Computed values

1. InPdNiSc [F-43m]: MACE-MPA-0 (machine-learned potential) (remark: without LO-TO splitting) highest-frequency Γ mode without LO–TO splitting 190 1/cm
2. SnZr2 [I4/mcm]: PET-MAD-S 1.6 (machine-learned potential) (remark: without LO-TO splitting) highest-frequency Γ mode without LO–TO splitting 243 1/cm
3. Pt3Ir5 [P4/mmm], at 7.5 GPa: DFT (r2SCAN) (remark: without LO-TO splitting) highest-frequency Γ mode without LO–TO splitting 207 1/cm
4. GaNbO4 [P2/c]: PET-MAD-S 1.6 (machine-learned potential) (remark: without LO-TO splitting) highest-frequency Γ mode without LO–TO splitting 805 1/cm